monoclinic VCo₄Ni [C2/m, No. 12] was studied in r2SCAN meta-GGA (remark: doubtful), where its formation energy equals -0.03 eV per atom.

The (101̄0) face of hexagonal PdPtGe [P6₃mc, No. 186] (14.2-Å-thick slab) was studied in HSE06 hybrid DFT (remark: doubtful: it includes the strain energy of another functional's geometry), where its surface energy equals 1.75 J/m².

Within SevenNet-l3i5 (machine-learned potential), the point defect v_W (q = 0) (site 1 of 2) in orthorhombic TaW₃S₈ [Imm2, No. 44] (24-atom cell, chemical potentials of the pure elements) (remark: doubtful: it includes the strain energy of another functional's geometry) is found to have a formation energy of 4.63 eV.

Within HSE06 hybrid DFT, Pb substituting for Li (8-fold site) in Li9NS3 [Pm-3m] (1 in 36) is found to have a theoretical widest gap near the Fermi level of 2.046 eV and a theoretical gap between filled and empty levels of 0.000 eV.

The point defect v_Te (q = 0) (site 2 of 5) in triclinic Bi₂Sb₄Se₄Te₅ [P1, No. 1] (30-atom cell, chemical potentials of the pure elements) was studied in r²SCAN+D3(BJ), where its formation energy equals 1.75 eV.

The point defect Hfᵢ (q = 0) in monoclinic HfTiN [C2/m, No. 12] (36-atom cell, chemical potentials of the pure elements) was studied in r2SCAN meta-GGA (remark: doubtful: the cell, or its vacuum, may be too small for this result), where its formation energy equals 8.49 eV.

orthorhombic SrCd₂ [Imma, No. 74] was studied in HSE06 hybrid DFT, where its formation energy equals -0.34 eV per atom.

Within optB86b-vdW, the point defect Zr_Ca in hexagonal CaYS₂ [P6₃/mmc, No. 194] (1 in every 8 substituted) (remark: doubtful: the average over energy may be far from the value at the Fermi level itself, and can even change the other way) is found to have a density of states within about 0.4 eV of the Fermi level of 0.370 states/eV per atom.

The (001) face of tetragonal AuHf [P4/nmm, No. 129] (12.5-Å-thick slab) was studied in DFT-LDA, where its work function equals 3.60 eV.

Within r2SCAN meta-GGA, Li3UO4 [I4/mmm] is found to have a largest spin moment on one atom of 1.088 μB.

The (010) face of monoclinic ZnGePAs [Cc, No. 9] (11.8-Å-thick slab) was studied in r²SCAN+D3(BJ), where its ionization energy equals 5.33 eV.

Within SevenNet-0 (machine-learned potential), orthorhombic strontium zinc oxide [Cmcm, No. 63] is found to have a formation energy of -2.11 eV per atom.